Simulation summary

Within r2SCAN, monoclinic BaSeAsPO8 in Cm, #8 (remark: doubtful: the cell and its end members may not have kept one structure) is found to have an enthalpy of mixing ΔH_mix from the C2/m end members BaSeP2O8 and BaSeAs2O8 of 1.820 meV atom⁻¹.